1. Sn–Zn–O glass (26.7 at.% Sn, 9.9 at.% Zn and 63.4 at.% O): r²SCAN+rVV10 (remark: a learned potential made the glass) density (d) 6.396 g/cc, modulus of elasticity 128 GPa, avg. CN of cations 5.48, average bond length 2.054 Å, energy of formation from the elements -1.72 eV per atom
2. Hf–Ti–Zn–O glass (22.8 at.% Hf, 9.2 at.% Ti, 2 at.% Zn and 66 at.% O): r²SCAN+rVV10 (remark: a learned potential made the glass) density (d) 7.807 g/cc, modulus of elasticity 127 GPa, avg. CN of cations 5.98, average bond length 2.053 Å, energy of formation from the elements -3.51 eV per atom
3. Hf–Ba–Ge–O glass (21.7 at.% Hf, 10.3 at.% Ba, 4.8 at.% Ge and 63.2 at.% O): r²SCAN+rVV10 (remark: a learned potential made the glass) density (d) 7.287 g/cc, modulus of elasticity 84.8 GPa, avg. CN of cations 6.18, average bond length 2.297 Å, energy of formation from the elements -3.36 eV per atom
4. Al–Mg–Ti–O glass (24.9 at.% Al, 8 at.% Mg, 7.2 at.% Ti and 59.8 at.% O): r²SCAN+rVV10 (remark: a learned potential made the glass) density (d) 3.270 g/cc, modulus of elasticity 138 GPa, avg. CN of cations 4.83, average bond length 1.881 Å, energy of formation from the elements -3.20 eV per atom